* CuCd2GaTe4 (I-42m), In replacing Cd (InCd), site fraction 1/8: HSE substitution energy 1.24 eV
* USi3 (Pm-3m), Lu substituting for U, 1 in 8: GGA-PBEsol density of states within about 0.4 eV of the Fermi level 0.793 states/eV per atom